Relaxed structures from a DFT study of Mg on Si's site at the Si core of the Frank partial of vacancy type in SiC (P63mc)

They can include metastable forms and reference structures, such as a clean host or a free molecule. Learned potentials proposed many of the starting structures, and made any amorphous part.

The defect in the perfect supercell (C384MgSi383, charge +2, net moment 2.1 μB), relaxed in r2SCAN:
768
Lattice="15.992 -20.1532 0 15.992 20.1532 0 0 0 12.3107" pbc="T T T"
C 15.993 -18.056 0
Si 17.798 -17.616 0
C 17.78 -15.717 0
Si 15.992 -15.111 0
C 10.66 -13.226 0
C 15.993 -13.224 0
C 21.325 -13.226 0
Si 14.215 -12.592 0
Si 19.549 -12.593 0
C 8.885 -10.702 0
C 14.216 -10.7 0
C 19.547 -10.7 0
Si 10.661 -10.076 0.001
Si 15.993 -10.075 0.001
Si 21.325 -10.077 0.001
C 10.663 -8.189 0
C 15.993 -8.188 0
C 21.323 -8.189 0
Si 7.111 -7.56 0
Si 12.44 -7.557 0.001
Si 17.77 -7.557 0.001
Si 23.1 -7.558 0.001
C 7.112 -5.665 0
C 12.44 -5.663 0
C 17.77 -5.663 0
C 23.099 -5.664 0
Si 5.337 -5.044 -0.001
Si 10.664 -5.04 -0.001
Si 15.993 -5.039 -0.001
Si 21.322 -5.04 0
Si 26.651 -5.043 0
C 5.338 -3.153 0
C 10.665 -3.151 0
C 15.993 -3.151 0
C 21.322 -3.151 0.001
C 26.651 -3.152 0.001
Si 3.564 -2.528 0
Si 8.89 -2.52 -0.001
Si 14.217 -2.519 -0.001
Si 19.544 -2.52 0
Si 24.872 -2.521 0
C 29.977 -0.696 0.001
C 3.565 -0.629 0
C 8.891 -0.626 0
C 14.217 -0.625 0
C 19.545 -0.626 0
C 24.869 -0.626 0.001
Si 5.347 0 0
Si 10.668 -0.001 0
Si 15.993 -0.001 0.001
Si 21.32 -0.001 0.001
Si 26.642 0 0.001
C 5.337 1.888 0
C 10.665 1.887 0
C 15.993 1.887 0
C 21.321 1.887 0
C 26.651 1.888 0.001
Si 7.116 2.521 0
Si 12.442 2.519 0
Si 17.77 2.519 0.001
Si 23.097 2.519 0.001
Si 28.424 2.523 0.001
C 7.111 4.414 -0.001
C 12.441 4.413 0
C 17.77 4.413 0
C 23.099 4.413 0
C 28.429 4.416 0
Si 5.336 5.041 -0.001
Si 10.664 5.037 -0.001
Si 15.993 5.037 -0.001
Si 21.321 5.037 0
Si 26.649 5.04 0
C 10.663 6.926 0
C 15.993 6.925 0
C 21.323 6.925 0
Si 8.886 7.557 -0.001
Si 14.216 7.556 -0.001
Si 19.546 7.556 0
Si 24.875 7.558 0
C 8.885 9.451 0
C 14.216 9.45 0
C 19.547 9.451 0
Si 10.662 10.074 0.001
Si 15.993 10.072 0.001
Si 21.324 10.073 0.001
C 10.661 11.962 0
C 15.993 11.962 0
C 21.325 11.961 0
Si 12.437 12.591 0.001
Si 17.769 12.591 0
C 12.437 14.486 0
C 17.769 14.489 0
Si 15.992 15.111 0
C 15.992 17.03 0
Si 14.18 17.609 0
Mg 15.992 20.106 0
C 15.098 -15.716 1.547
Si 13.317 -15.107 1.542
Si 18.666 -15.107 1.544
C 13.325 -13.222 1.539
C 18.66 -13.222 1.54
Si 11.546 -12.592 1.539
Si 16.882 -12.592 1.539
C 11.55 -10.7 1.539
C 16.882 -10.7 1.539
C 22.212 -10.701 1.539
Si 7.997 -10.078 1.54
Si 13.327 -10.075 1.54
Si 18.659 -10.076 1.54
C 7.998 -8.19 1.539
C 13.328 -8.189 1.539
C 18.658 -8.189 1.539
C 23.988 -8.19 1.539
Si 9.775 -7.558 1.539
Si 15.105 -7.557 1.54
Si 20.435 -7.557 1.54
Si 25.764 -7.56 1.54
C 9.776 -5.664 1.539
C 15.105 -5.663 1.539
C 20.434 -5.664 1.539
C 25.764 -5.665 1.539
Si 8 -5.041 1.538
Si 13.329 -5.039 1.538
Si 18.657 -5.039 1.538
Si 23.986 -5.041 1.539
C 2.681 -3.166 1.539
C 8.001 -3.152 1.539
C 13.329 -3.151 1.539
C 18.657 -3.151 1.539
C 23.986 -3.152 1.54
Si 6.227 -2.522 1.539
Si 11.553 -2.52 1.538
Si 16.881 -2.519 1.538
Si 22.208 -2.52 1.539
Si 27.532 -2.525 1.542
C 6.229 -0.626 1.539
C 11.554 -0.625 1.539
C 16.881 -0.625 1.539
C 22.208 -0.626 1.54
Si 2.706 0.008 1.549
Si 8.007 0 1.539
Si 13.33 -0.001 1.539
Si 18.657 -0.001 1.54
Si 23.982 -0.001 1.541
C 2.675 1.892 1.541
C 8.001 1.888 1.539
C 13.329 1.887 1.538
C 18.657 1.887 1.539
C 23.985 1.887 1.54
C 29.312 1.893 1.544
Si 4.456 2.524 1.541
Si 9.779 2.52 1.539
Si 15.106 2.519 1.539
Si 20.433 2.519 1.54
Si 25.76 2.52 1.541
C 4.448 4.416 1.54
C 9.776 4.413 1.538
C 15.105 4.413 1.539
C 20.434 4.413 1.539
C 25.763 4.414 1.539
Si 8 5.039 1.538
Si 13.329 5.037 1.538
Si 18.657 5.037 1.538
Si 23.985 5.038 1.539
C 7.998 6.926 1.539
C 13.328 6.925 1.539
C 18.658 6.925 1.539
C 23.988 6.926 1.539
Si 6.222 7.558 1.539
Si 11.551 7.556 1.538
Si 16.881 7.556 1.538
Si 22.21 7.557 1.539
C 11.551 9.451 1.539
C 16.881 9.45 1.539
C 22.212 9.451 1.539
Si 7.997 10.075 1.54
Si 13.328 10.073 1.54
Si 18.659 10.073 1.539
C 13.327 11.963 1.539
C 18.659 11.963 1.538
Si 15.104 12.59 1.538
Si 20.438 12.59 1.539
C 15.104 14.489 1.538
C 20.44 14.485 1.538
Si 13.322 15.1 1.542
Si 18.665 15.1 1.539
Si 15.089 -17.614 1.561
C 29.31 -3.166 1.55
C 27.512 -0.628 1.552
Si 29.288 0.009 1.565
Si 16.899 17.608 1.567
C 1.006 -0.696 1.736
Si 15.982 -20.144 3.109
C 15.991 -18.26 3.083
Si 17.773 -17.63 3.08
C 17.77 -15.737 3.078
Si 15.994 -15.106 3.085
C 10.66 -13.226 3.078
C 15.993 -13.222 3.079
C 21.325 -13.227 3.078
Si 14.215 -12.592 3.079
Si 19.549 -12.593 3.079
C 8.885 -10.701 3.078
C 14.216 -10.7 3.078
C 19.547 -10.7 3.078
Si 10.662 -10.076 3.079
Si 15.993 -10.075 3.079
Si 21.325 -10.077 3.079
C 10.663 -8.189 3.078
C 15.993 -8.188 3.078
C 21.323 -8.189 3.078
Si 7.11 -7.559 3.078
Si 12.44 -7.557 3.078
Si 17.77 -7.557 3.078
Si 23.1 -7.559 3.078
C 7.111 -5.665 3.078
C 12.44 -5.663 3.078
C 17.77 -5.663 3.078
C 23.099 -5.664 3.078
Si 5.336 -5.043 3.078
Si 10.664 -5.04 3.077
Si 15.993 -5.039 3.077
Si 21.322 -5.04 3.077
Si 26.65 -5.044 3.079
C 5.338 -3.154 3.078
C 10.665 -3.151 3.078
C 15.993 -3.151 3.078
C 21.322 -3.151 3.078
C 26.648 -3.154 3.081
Si 3.564 -2.525 3.081
Si 8.89 -2.52 3.077
Si 14.217 -2.519 3.077
Si 19.544 -2.52 3.078
Si 24.87 -2.522 3.079
C 3.583 -0.629 3.093
C 8.89 -0.626 3.078
C 14.217 -0.625 3.078
C 19.544 -0.626 3.078
C 24.867 -0.627 3.081
C 30.203 -0.629 3.083
Si 5.356 0.003 3.081
Si 10.668 -0.001 3.078
Si 15.993 -0.001 3.078
Si 21.319 -0.001 3.079
Si 26.636 0.003 3.092
C 5.339 1.889 3.079
C 10.665 1.887 3.077
C 15.993 1.887 3.078
C 21.321 1.887 3.078
C 26.648 1.889 3.081
Si 7.117 2.521 3.078
Si 12.442 2.519 3.078
Si 17.769 2.519 3.078
Si 23.096 2.52 3.079
Si 28.421 2.525 3.084
C 7.112 4.414 3.078
C 12.441 4.413 3.077
C 17.77 4.413 3.078
C 23.098 4.413 3.078
C 28.426 4.417 3.08
Si 5.337 5.04 3.079
Si 10.664 5.037 3.077
Si 15.993 5.037 3.077
Si 21.321 5.038 3.077
Si 26.648 5.041 3.079
C 10.663 6.925 3.078
C 15.993 6.925 3.078
C 21.323 6.926 3.078
Si 8.886 7.557 3.077
Si 14.216 7.556 3.077
Si 19.546 7.556 3.077
Si 24.875 7.558 3.078
C 8.885 9.451 3.078
C 14.216 9.45 3.078
C 19.547 9.451 3.078
Si 10.662 10.073 3.079
Si 15.993 10.073 3.078
Si 21.324 10.074 3.079
C 10.661 11.962 3.078
C 15.992 11.963 3.078
C 21.325 11.963 3.078
Si 12.437 12.589 3.08
Si 17.771 12.59 3.079
C 12.435 14.484 3.081
C 17.77 14.486 3.078
Si 15.99 15.1 3.081
C 15.986 16.987 3.088
Si 14.211 17.625 3.082
Si 15.099 -17.626 4.622
C 15.102 -15.736 4.618
Si 13.324 -15.111 4.618
Si 18.661 -15.114 4.617
C 13.327 -13.225 4.617
C 18.659 -13.227 4.617
Si 11.549 -12.594 4.617
Si 16.883 -12.592 4.618
C 11.55 -10.701 4.617
C 16.882 -10.7 4.617
C 22.212 -10.702 4.617
Si 7.997 -10.078 4.617
Si 13.327 -10.076 4.618
Si 18.659 -10.076 4.618
C 7.998 -8.19 4.617
C 13.328 -8.189 4.617
C 18.658 -8.189 4.617
C 23.988 -8.19 4.617
Si 9.775 -7.558 4.617
Si 15.105 -7.557 4.617
Si 20.435 -7.558 4.617
Si 25.764 -7.56 4.617
C 9.776 -5.664 4.616
C 15.105 -5.663 4.616
C 20.434 -5.664 4.617
C 25.763 -5.666 4.617
Si 8 -5.041 4.616
Si 13.329 -5.039 4.616
Si 18.657 -5.039 4.616
Si 23.985 -5.041 4.617
C 2.668 -3.152 4.616
C 8.001 -3.152 4.617
C 13.329 -3.151 4.616
C 18.657 -3.151 4.617
C 23.985 -3.152 4.618
C 29.315 -3.154 4.619
Si 6.227 -2.522 4.617
Si 11.553 -2.52 4.616
Si 16.881 -2.519 4.616
Si 22.207 -2.52 4.617
Si 27.537 -2.522 4.618
C 0.894 -0.629 4.638
C 6.231 -0.627 4.62
C 11.554 -0.626 4.616
C 16.881 -0.625 4.617
C 22.207 -0.626 4.618
C 27.536 -0.626 4.62
Si 2.673 0 4.62
Si 8.008 0 4.617
Si 13.331 -0.001 4.617
Si 18.656 -0.001 4.617
Si 23.98 0 4.621
Si 29.309 0.001 4.623
C 2.668 1.887 4.616
C 8.002 1.887 4.617
C 13.329 1.887 4.616
C 18.657 1.887 4.617
C 23.984 1.888 4.618
C 29.316 1.889 4.618
Si 4.448 2.52 4.617
Si 9.779 2.52 4.617
Si 15.106 2.519 4.617
Si 20.433 2.519 4.617
Si 25.758 2.522 4.62
C 4.445 4.413 4.616
C 9.776 4.413 4.616
C 15.105 4.413 4.616
C 20.434 4.413 4.617
C 25.762 4.415 4.618
Si 8 5.038 4.616
Si 13.329 5.037 4.615
Si 18.657 5.037 4.616
Si 23.985 5.039 4.617
C 7.998 6.926 4.617
C 13.328 6.925 4.616
C 18.658 6.925 4.617
C 23.987 6.926 4.617
Si 6.222 7.558 4.616
Si 11.551 7.556 4.616
Si 16.881 7.556 4.616
Si 22.21 7.557 4.616
C 11.55 9.45 4.617
C 16.881 9.45 4.617
C 22.212 9.451 4.617
Si 7.997 10.075 4.617
Si 13.327 10.072 4.617
Si 18.659 10.073 4.617
C 13.326 11.961 4.617
C 18.659 11.962 4.617
Si 15.103 12.589 4.618
Si 20.436 12.593 4.617
C 15.101 14.483 4.619
C 20.436 14.489 4.616
Si 13.324 15.108 4.618
Si 18.66 15.109 4.616
Si 16.883 17.627 4.621
C 15.99 -18.263 6.155
Si 17.771 -17.632 6.155
C 17.77 -15.74 6.155
Si 15.993 -15.111 6.155
C 10.661 -13.226 6.156
C 15.993 -13.225 6.155
C 21.325 -13.228 6.155
Si 14.215 -12.593 6.155
Si 19.549 -12.594 6.155
C 8.885 -10.701 6.156
C 14.216 -10.7 6.156
C 19.547 -10.701 6.156
Si 10.662 -10.077 6.156
Si 15.993 -10.075 6.156
Si 21.324 -10.077 6.156
C 10.663 -8.189 6.155
C 15.993 -8.188 6.155
C 21.323 -8.19 6.155
Si 7.11 -7.559 6.156
Si 12.44 -7.557 6.156
Si 17.77 -7.557 6.156
Si 23.099 -7.559 6.156
C 7.11 -5.664 6.155
C 12.441 -5.663 6.155
C 17.77 -5.663 6.155
C 23.098 -5.665 6.156
Si 5.334 -5.042 6.155
Si 10.664 -5.04 6.154
Si 15.993 -5.039 6.155
Si 21.321 -5.04 6.155
Si 26.65 -5.042 6.155
C 5.335 -3.152 6.155
C 10.666 -3.152 6.155
C 15.993 -3.151 6.155
C 21.321 -3.152 6.156
C 26.65 -3.153 6.156
Si 3.559 -2.523 6.155
Si 8.89 -2.521 6.155
Si 14.217 -2.519 6.155
Si 19.544 -2.52 6.155
Si 24.872 -2.521 6.155
C 3.562 -0.627 6.155
C 8.892 -0.626 6.155
C 14.217 -0.625 6.155
C 19.544 -0.626 6.156
C 24.872 -0.626 6.156
C 30.203 -0.626 6.156
Si 5.341 0 6.155
Si 10.669 0 6.156
Si 15.993 -0.001 6.156
Si 21.318 -0.001 6.156
Si 26.646 0 6.156
Si 31.973 0.006 6.156
C 5.335 1.887 6.155
C 10.666 1.887 6.155
C 15.993 1.887 6.155
C 21.32 1.887 6.156
C 26.649 1.888 6.156
Si 7.114 2.52 6.155
Si 12.443 2.519 6.156
Si 17.769 2.519 6.156
Si 23.095 2.52 6.156
Si 28.424 2.522 6.156
C 7.111 4.413 6.155
C 12.441 4.413 6.155
C 17.77 4.413 6.155
C 23.098 4.414 6.156
C 28.428 4.415 6.155
Si 5.335 5.038 6.154
Si 10.665 5.037 6.154
Si 15.993 5.037 6.155
Si 21.32 5.038 6.155
Si 26.65 5.04 6.155
C 10.663 6.925 6.155
C 15.993 6.925 6.155
C 21.322 6.926 6.156
Si 8.887 7.557 6.155
Si 14.216 7.555 6.155
Si 19.546 7.556 6.155
Si 24.875 7.558 6.155
C 14.216 9.45 6.155
C 8.885 9.451 6.155
C 19.547 9.451 6.155
Si 10.662 10.074 6.156
Si 15.993 10.072 6.156
Si 21.324 10.075 6.156
C 10.661 11.962 6.155
C 15.993 11.961 6.155
C 21.324 11.963 6.155
Si 12.437 12.591 6.156
Si 17.77 12.592 6.156
C 12.436 14.487 6.155
C 17.769 14.488 6.155
Si 15.991 15.107 6.155
C 15.99 16.997 6.155
Si 14.213 17.63 6.155
Si 15.099 -17.626 7.689
C 15.102 -15.736 7.692
Si 13.324 -15.111 7.693
Si 18.661 -15.114 7.692
C 13.327 -13.225 7.694
C 18.659 -13.227 7.694
Si 11.549 -12.594 7.694
Si 16.883 -12.592 7.692
C 11.55 -10.701 7.695
C 16.882 -10.7 7.694
C 22.212 -10.702 7.694
Si 7.997 -10.078 7.695
Si 13.327 -10.076 7.695
Si 18.659 -10.076 7.695
C 7.998 -8.19 7.694
C 13.328 -8.189 7.694
C 18.658 -8.189 7.694
C 23.988 -8.19 7.694
Si 9.775 -7.558 7.695
Si 15.105 -7.557 7.695
Si 20.435 -7.558 7.695
Si 25.764 -7.56 7.695
C 9.776 -5.664 7.694
C 15.105 -5.663 7.694
C 20.434 -5.664 7.694
C 25.763 -5.666 7.694
Si 8 -5.041 7.693
Si 13.329 -5.039 7.693
Si 18.657 -5.039 7.694
Si 23.985 -5.041 7.694
C 2.668 -3.152 7.694
C 8.001 -3.152 7.693
C 13.329 -3.151 7.694
C 18.657 -3.151 7.695
C 23.985 -3.152 7.694
C 29.315 -3.154 7.692
Si 6.227 -2.522 7.692
Si 11.553 -2.52 7.693
Si 16.881 -2.519 7.694
Si 22.207 -2.52 7.694
Si 27.537 -2.522 7.693
C 0.894 -0.629 7.673
C 6.231 -0.627 7.691
C 11.554 -0.626 7.694
C 16.881 -0.626 7.694
C 22.207 -0.626 7.694
C 27.536 -0.626 7.692
Si 2.673 0 7.691
Si 8.008 0 7.693
Si 13.331 -0.001 7.695
Si 18.656 -0.001 7.695
Si 23.98 0 7.692
Si 29.309 0 7.69
C 2.668 1.887 7.694
C 8.002 1.887 7.693
C 13.329 1.887 7.694
C 18.657 1.887 7.694
C 23.984 1.888 7.694
C 29.316 1.889 7.694
Si 4.448 2.52 7.694
Si 9.779 2.52 7.694
Si 15.106 2.519 7.695
Si 20.433 2.519 7.695
Si 25.758 2.522 7.693
C 4.445 4.413 7.694
C 9.776 4.413 7.693
C 15.105 4.413 7.694
C 20.434 4.413 7.694
C 25.762 4.415 7.694
Si 8 5.038 7.693
Si 13.329 5.037 7.693
Si 18.657 5.037 7.694
Si 23.985 5.039 7.694
C 7.998 6.926 7.694
C 13.328 6.925 7.694
C 18.658 6.925 7.694
C 23.987 6.926 7.694
Si 6.222 7.558 7.693
Si 11.551 7.556 7.693
Si 16.881 7.556 7.694
Si 22.21 7.557 7.694
C 11.55 9.45 7.694
C 16.881 9.45 7.695
C 22.212 9.451 7.694
Si 7.997 10.075 7.695
Si 13.327 10.072 7.695
Si 18.659 10.073 7.695
C 13.326 11.96 7.694
C 18.659 11.962 7.694
Si 15.103 12.589 7.694
Si 20.436 12.593 7.694
C 15.101 14.483 7.692
C 20.436 14.489 7.694
Si 13.324 15.108 7.692
Si 18.66 15.109 7.693
Si 16.883 17.627 7.689
Si 15.983 -20.144 9.203
C 15.991 -18.26 9.228
Si 17.773 -17.63 9.231
C 17.77 -15.737 9.233
Si 15.994 -15.106 9.225
C 10.66 -13.226 9.233
C 15.993 -13.222 9.232
C 21.325 -13.227 9.232
Si 14.215 -12.592 9.232
Si 19.549 -12.593 9.23
C 8.885 -10.701 9.233
C 14.216 -10.7 9.233
C 19.547 -10.7 9.233
Si 10.662 -10.076 9.233
Si 15.993 -10.075 9.233
Si 21.325 -10.077 9.233
C 10.663 -8.189 9.233
C 15.993 -8.188 9.233
C 21.323 -8.189 9.233
Si 7.11 -7.559 9.233
Si 12.44 -7.557 9.233
Si 17.77 -7.557 9.234
Si 23.1 -7.559 9.234
C 7.111 -5.665 9.232
C 12.441 -5.663 9.233
C 17.77 -5.663 9.233
C 23.099 -5.664 9.233
Si 5.336 -5.043 9.232
Si 10.664 -5.04 9.232
Si 15.993 -5.039 9.232
Si 21.322 -5.04 9.233
Si 26.65 -5.044 9.232
C 5.338 -3.154 9.232
C 10.665 -3.151 9.233
C 15.993 -3.151 9.233
C 21.322 -3.151 9.233
C 26.648 -3.154 9.231
Si 3.564 -2.525 9.229
Si 8.89 -2.52 9.232
Si 14.217 -2.519 9.232
Si 19.544 -2.52 9.233
Si 24.871 -2.522 9.232
C 3.583 -0.628 9.218
C 8.89 -0.626 9.233
C 14.217 -0.625 9.233
C 19.544 -0.626 9.233
C 24.866 -0.627 9.231
C 30.203 -0.629 9.229
Si 5.356 0.003 9.23
Si 10.668 -0.001 9.233
Si 15.993 -0.001 9.234
Si 21.319 -0.001 9.234
Si 26.636 0.003 9.22
C 5.339 1.889 9.231
C 10.665 1.887 9.232
C 15.993 1.887 9.233
C 21.321 1.887 9.233
C 26.648 1.889 9.23
Si 7.117 2.521 9.232
Si 12.442 2.519 9.233
Si 17.769 2.519 9.234
Si 23.096 2.52 9.234
Si 28.421 2.525 9.227
C 7.112 4.414 9.232
C 12.441 4.413 9.233
C 17.77 4.413 9.233
C 23.098 4.413 9.233
C 28.426 4.416 9.231
Si 5.337 5.04 9.23
Si 10.664 5.037 9.232
Si 15.993 5.037 9.232
Si 21.321 5.038 9.233
Si 26.648 5.04 9.232
C 10.663 6.925 9.233
C 15.993 6.925 9.233
C 21.323 6.926 9.233
Si 8.887 7.557 9.232
Si 14.216 7.556 9.232
Si 19.546 7.556 9.233
Si 24.875 7.558 9.232
C 8.885 9.451 9.233
C 14.216 9.45 9.233
C 19.547 9.451 9.233
Si 10.662 10.073 9.234
Si 15.993 10.073 9.234
Si 21.324 10.074 9.233
C 10.661 11.962 9.233
C 15.992 11.963 9.233
C 21.325 11.963 9.232
Si 12.437 12.589 9.232
Si 17.771 12.59 9.232
C 12.435 14.484 9.23
C 17.77 14.486 9.232
Si 15.99 15.1 9.229
C 15.986 16.987 9.223
Si 14.211 17.625 9.229
C 1.006 -0.696 10.576
Si 29.288 0.009 10.748
Si 16.899 17.608 10.743
Si 15.089 -17.615 10.75
C 15.098 -15.716 10.763
Si 13.317 -15.107 10.769
Si 18.666 -15.107 10.766
C 13.325 -13.222 10.772
C 18.66 -13.222 10.771
Si 11.546 -12.592 10.771
Si 16.882 -12.592 10.771
C 11.55 -10.7 10.772
C 16.882 -10.7 10.772
C 22.212 -10.701 10.772
Si 7.997 -10.078 10.773
Si 13.327 -10.075 10.772
Si 18.659 -10.076 10.772
C 7.998 -8.19 10.772
C 13.328 -8.189 10.772
C 18.658 -8.189 10.772
C 23.988 -8.19 10.772
Si 9.775 -7.558 10.772
Si 15.105 -7.557 10.772
Si 20.435 -7.557 10.773
Si 25.764 -7.56 10.772
C 9.776 -5.664 10.771
C 15.105 -5.663 10.772
C 20.434 -5.664 10.772
C 25.764 -5.665 10.772
Si 8 -5.041 10.771
Si 13.329 -5.039 10.771
Si 18.657 -5.039 10.771
Si 23.986 -5.041 10.771
C 2.681 -3.166 10.771
C 8.001 -3.152 10.771
C 13.329 -3.151 10.772
C 18.657 -3.151 10.772
C 23.986 -3.152 10.772
C 29.31 -3.166 10.761
Si 6.227 -2.522 10.77
Si 11.553 -2.52 10.771
Si 16.881 -2.519 10.771
Si 22.208 -2.52 10.772
Si 27.532 -2.525 10.769
C 6.229 -0.626 10.771
C 11.554 -0.625 10.772
C 16.881 -0.625 10.772
C 22.208 -0.626 10.772
C 27.512 -0.628 10.76
Si 2.706 0.008 10.762
Si 8.007 0 10.772
Si 13.33 -0.001 10.772
Si 18.657 -0.001 10.773
Si 23.982 -0.001 10.772
C 2.675 1.892 10.769
C 8.001 1.888 10.771
C 13.329 1.887 10.771
C 18.657 1.887 10.772
C 23.985 1.887 10.772
C 29.312 1.893 10.768
Si 4.456 2.525 10.77
Si 9.779 2.52 10.772
Si 15.106 2.519 10.772
Si 20.433 2.519 10.773
Si 25.76 2.52 10.772
C 4.448 4.416 10.77
C 9.776 4.413 10.771
C 15.105 4.413 10.772
C 20.434 4.413 10.772
C 25.763 4.414 10.772
Si 8 5.039 10.771
Si 13.329 5.037 10.771
Si 18.657 5.037 10.771
Si 23.985 5.038 10.771
C 7.998 6.926 10.772
C 13.328 6.925 10.772
C 18.658 6.925 10.772
C 23.988 6.926 10.772
Si 6.222 7.558 10.771
Si 11.551 7.556 10.771
Si 16.881 7.556 10.771
Si 22.21 7.557 10.771
C 11.551 9.451 10.772
C 16.881 9.45 10.772
C 22.212 9.451 10.772
Si 7.997 10.075 10.773
Si 13.328 10.073 10.773
Si 18.659 10.073 10.773
C 13.327 11.963 10.772
C 18.659 11.963 10.772
Si 15.104 12.59 10.773
Si 20.438 12.59 10.772
C 15.104 14.489 10.773
C 20.44 14.485 10.772
Si 13.322 15.1 10.768
Si 18.665 15.1 10.771
